## aqueous conversion of [Y(OH)(H2O)7]²⁺ (dodecahedral, singlet) to [Y(OH)(H2O)6]²⁺ (pentagonal bipyramidal, singlet), water in the balanced reaction taken as liquid
LC-ωPBE-D3(BJ)/SMD//B3LYP-D4 with no outer waters results
remark: not checked against measurements
ΔG°(25 °C): -1.1 kJ mol⁻¹

## the aqueous conversion of [MoO3(C9H6NO)(H2O)]⁻ (octahedral, singlet, ligand bound by 1 phenolic O and 1 ring N) to [MoO3(C9H6NO)]⁻ (trigonal bipyramidal, singlet, ligand bound by 1 phenolic O and 1 ring N), balanced by liquid water; ligand, in any protonation state: 8-hydroxyquinolinate
ωB97M-V/SMD//B3LYP-D4 with 12 explicit outer waters and a learned potential's vibrations results
remark: not checked against measurements; unsure by about 10 kJ/mol
ΔG°(25 °C): 14.0 kJ mol⁻¹

## aqueous conversion of [Si(C6H4NO2)(OH)4]⁻ (octahedral, singlet, ligand bound by 1 carboxyl O and 1 ring N) to [SiO(C6H4NO2)(OH)2]⁻ (tetrahedral, singlet, ligand bound by 1 carboxyl O), balanced by liquid water; ligand, in any protonation state: picolinate
LC-ωPBE-D3(BJ)/SMD//B3LYP-D4 with no outer waters results
remark: not checked against measurements
ΔG°(25 °C): 9.3 kJ mol⁻¹

## aqueous conversion of [Zn(C2H3O2)(OH)(H2O)3] (trigonal bipyramidal, singlet, ligand bound by 1 carboxyl O) to [Zn(C2H3O2)(OH)(H2O)2] (tetrahedral, singlet, ligand bound by 1 carboxyl O), balanced by liquid water; ligand, in any protonation state: acetate
ωB97M-V/SMD//B3LYP-D4 with no outer waters results
remark: not checked against measurements
ΔG°(25 °C): -7.3 kJ mol⁻¹

## aqueous conversion of [VOF2(OH)(H2O)2] (distorted octahedral, singlet) to [VOF2(OH)(H2O)] (square pyramidal, singlet), water in the balanced reaction taken as liquid
LC-ωPBE-D3(BJ)/SMD//B3LYP-D4 with no outer waters results
remark: not checked against measurements
ΔG°(25 °C): -4.9 kJ mol⁻¹

## the aqueous conversion of [As(C3H2O4)(OH)4]⁻ (trigonal bipyramidal, singlet, ligand bound by 1 carboxyl O) to [AsO2(C3H3O4)(OH)]⁻ (tetrahedral, singlet, ligand bound by 1 carboxyl O, protonated at carboxyl O), balanced by liquid water; ligand, in any protonation state: malonate
PBE0-D3(BJ)/SMD//B3LYP-D4 with no outer waters results
remark: not checked against measurements
ΔG°(25 °C): 4.9 kJ mol⁻¹

## aqueous conversion of [TiO(C2H4NO2)(OH)3(H2O)]²⁻ (distorted octahedral, singlet, ligand bound by 1 amine N) to [TiO(C2H4NO2)(OH)3]²⁻ (trigonal bipyramidal, singlet, ligand bound by 1 amine N), balanced by liquid water; ligand, in any protonation state: glycinate
LC-ωPBE-D3(BJ)/SMD//B3LYP-D4 with no outer waters results
remark: not checked against measurements
ΔG°(25 °C): -14.2 kJ mol⁻¹

## aqueous conversion of [InF3(H2O)4] (pentagonal bipyramidal, singlet) to [InF3(H2O)2] (trigonal bipyramidal, singlet), water in the balanced reaction taken as liquid
LC-ωPBE-D3(BJ)/SMD//B3LYP-D4 with no outer waters results
remark: not checked against measurements
ΔG°(25 °C): -12.0 kJ mol⁻¹